Computed values

HSE06 predicts that In on Hf's site next to Ti on Hf's site in monoclinic HfO2 in P21/c has a defect magnetic moment μ in the q = 0 state of 1 μ_B, a defect magnetic moment μ in the q = -1 state of 0 μ_B, a defect magnetic moment μ in the q = -2 state of 1 μ_B and a defect magnetic moment μ in the q = -3 state of 2 μ_B.